Computed values

Crystal	System	Functional	Remark	Result
Pca2_1 Hf₀.₅Zr₀.₅O₂:(Al,Sc) with 3.12% Al and 3.12% Sc on the cation sublattice and 1.56% charge-compensating V_O on the O sublattice	cell relaxed to zero stress, single Hf₁₅Zr₁₅AlScO₆₃ SQS, all units switched together through Pbcm, oxygen penetrating the cation planes	r2SCAN	the same calculation in r2SCAN+rVV10 missed its lab check; real films switch at far lower fields	E_c,int from the path's maximum slope, forward direction 14.7 MV/cm; backward intrinsic coercive field (maximum-slope estimate from the switching path) 14.4 MV/cm
m-WO₃(001), clean surface	etch step Cl2(g) → Cl (on 1 O) + Cl (on 1 W) (Cl2 breaking its Cl-Cl bond), simulation cell with a 1.08 nm² cross-section parallel to the surface	RPBE//r2SCAN+rVV10	not checked against measurements	energy of adsorption before the reaction step (negative if bound) 0.25 eV; reaction energy referenced to the separated reactants 1.67 eV
Ru(C₆H₆)(chd)* → Ru(C₆H₆)* + chd* on the Ru(10-11) surface	chd: 1,3-cyclohexadiene	r2SCAN+rVV10//rev-vdW-DF2	this method puts whole depositions too far uphill; an adsorbate's ring lies on the surface, and has nearly left its metal	reaction energy at infinite separation of the adsorbed species -3.39 eV
wurtzite CdS (P63mc) with Ga on 6.25% of the Cd sites (1.2×10²¹ cm⁻³)	periodic array of neutral dopants, at the undoped r2SCAN+rVV10 lattice, no spin-orbit coupling	TASK on r2SCAN geometries	the same calculation in HSE06 missed its lab check	c-axis optical effective mass of the undoped host at the same electron density in the rigid-band approximation 0.495 m₀; free-carrier optical mass for light polarized perpendicular to c (rigid-band host, equal electron concentration) 0.549 m₀